When Cs2VCl5Br in I4mm is calculated with PET-OMat-S (machine-learned potential), the volume per atom is 33 A^3/atom.